r2SCAN shifted to the HSE06 gap run on orthorhombic AuGdO3 in Pbcm, No. 57 finished: onset of direct absorption at 1 per μm = 3.76 eV, theoretical onset above band gap = 0.09 eV, onset of direct absorption at 10 per μm = 4.16 eV, direct absorption at 589 nm = 0.00 per μm, efficiency of an ideal solar cell 0.5 μm thick by direct absorption = 0.4 %
r2SCAN+rVV10 shifted to the HSE06 gap run on orthorhombic C4H4IN3 in Cmce, No. 64 finished: onset of direct absorption at 1 per μm = 3.58 eV, theoretical onset above band gap = 0.01 eV, onset of direct absorption at 10 per μm = 3.96 eV, direct absorption at 589 nm = 0.00 per μm, efficiency of an ideal solar cell 0.5 μm thick by direct absorption = 1.0 %
r2SCAN shifted to the HSE06 gap run on Na3Sm2TmS6 in C2/m (remark: 4f levels left out) finished: onset of direct absorption at 1 per μm = 3.89 eV, theoretical onset above band gap = 0.74 eV, onset of direct absorption at 10 per μm = 3.96 eV, direct absorption at 589 nm = 0.00 per μm, efficiency of an ideal solar cell 0.5 μm thick by direct absorption = 0.2 %
r2SCAN+rVV10 shifted to the HSE06 gap run on CaEuBr4 in P2/m finished: onset of direct absorption at 1 per μm = 3.37 eV, theoretical onset above band gap = 0.04 eV, onset of direct absorption at 10 per μm = 7.67 eV, direct absorption at 589 nm = 0.00 per μm, efficiency of an ideal solar cell 0.5 μm thick by direct absorption = 1.9 %
r2SCAN shifted to the HSE06 gap run on monoclinic Ca4NdO10B3 in Cm, No. 8 (remark: 4f levels left out) finished: onset of direct absorption at 1 per μm = 6.73 eV, theoretical onset above band gap = 0.61 eV, onset of direct absorption at 10 per μm = 7.17 eV, direct absorption at 589 nm = 0.00 per μm, efficiency of an ideal solar cell 0.5 μm thick by direct absorption = 0.0 %
r2SCAN shifted to the HSE06 gap run on tetragonal BeSr2Si2O7 in P-42_1m, No. 113 finished: onset of direct absorption at 1 per μm = 7.43 eV, theoretical onset above band gap = 0.62 eV, onset of direct absorption at 10 per μm = 8.14 eV, direct absorption at 589 nm = 0.00 per μm, efficiency of an ideal solar cell 0.5 μm thick by direct absorption = 0.0 %
r2SCAN+U shifted to the HSE06 gap run on monoclinic FeH2P3O10 in P2_1/c, No. 14 finished: onset of direct absorption at 1 per μm = 4.42 eV, theoretical onset above band gap = 0.01 eV, onset of direct absorption at 10 per μm = 4.48 eV, direct absorption at 589 nm = 0.00 per μm, efficiency of an ideal solar cell 0.5 μm thick by direct absorption = 0.0 %
r2SCAN+rVV10 shifted to the HSE06 gap run on CsGdCl4 in P-1 finished: onset of direct absorption at 1 per μm = 5.95 eV, theoretical onset above band gap = 0.06 eV, onset of direct absorption at 10 per μm = 7.27 eV, direct absorption at 589 nm = 0.00 per μm, efficiency of an ideal solar cell 0.5 μm thick by direct absorption = 0.0 %